Calculated properties

With DFT-PBEsol, we obtain for monoclinic NbTaSb2 (space group Cm) (remark: doubtful) an isotropic shear modulus μ (Hill approximation) of 67.15 GPa, a Hill Young's modulus EH of 174.4 GPa, a Hill-averaged Poisson ratio of 0.298, a longitudinal sound speed in the polycrystalline material of 4.743 km/s, a vt (polycrystal) of 2.542 km/s and a Debye temperature (elastic) of 308.0 K. With DFT-PBE, we obtain for rhombohedral PbSiC2 (space group R3m) an isotropic shear modulus μ (Hill approximation) of 91.61 GPa, a Hill Young's modulus EH of 223.4 GPa, a C11 of 265.5 GPa, a C12 of 68.68 GPa and a C13 of 51.94 GPa.